Computed values

Formula	Space group	System	Method	Remark	Calculated HOMO-LUMO energy gap ΔE_HL [eV]
Sr₅Sn₃	Fmmm	neutral V_Sr (5-fold site), 32-atom cell	r2SCAN+D3(BJ)	doubtful: the moment doesn't fit the electron count, so bands are partly filled on this k-mesh	0.000